Simulation summary

crystal & symmetry & functional & result \\
\hline
O₈P₂RaSr₂ & R-3m & DFT-r2SCAN & hole effective mass in the ab plane 3.5 m0; c-axis hole mass mh,c 12 m0 \\
C₁₀H₁₆B₂N₂O₂ & C2/c & r²SCAN+rVV10 & E_f -0.29 eV per atom \\
CuScSn₂ & Cmcm & DFT-r2SCAN & plasma frequency 3.80 eV; r.m.s. Fermi speed 5.66 ×10⁵ m/s; interconnect figure of merit ρλ 20.6 ×10⁻¹⁶ Ω m²; lowest plasma frequency ωp 2.76 eV; plasma frequency along the direction where it is highest 4.95 eV; resistivity–mean free path product along the best axis 13.1 ×10⁻¹⁶ Ω m² \\
CdMn₂O₆Ti & R3 & r²SCAN+U & nearest-neighbour bond length d(Mn–O) 1.90 Å; nearest-neighbour bond length d(Ti–O) 1.92 Å; nearest-neighbour bond length d(Cd–O) 2.19 Å \\
(NH4)2Co[B6O7(OH)6]2·4H2O & P-1 & r²SCAN+U+rVV10 shifted to the HSE06 gap & n (λ = 589 nm, E at 38° to a) 1.50; n (λ = 589 nm, E at 27° to c) 1.56; index of refraction at 589 nm along a principal axis tilted 35° from b 1.56 \\
AsSi₅Y₈ & I-4 & DFT-r2SCAN & ρλ product along the least favorable axis 37.2 ×10⁻¹⁶ Ω m² \\
Li5Zr3S8 & R-3m & DFT-r2SCAN & volume-normalized absorption cross section of a small nanosphere in water (400–700 nm) 3.2 μm²/μm³; volume-normalized absorption cross section of a small nanosphere in water (700–1350 nm) 2.5 μm²/μm³ \\
KBiMgF6 & P-31c & DFT-HSE06 & computed lowest direct bandgap 6.22 eV; computed E_gap with SO coupling 5.35 eV; computed spin-orbit-corrected direct band-gap energy 5.52 eV \\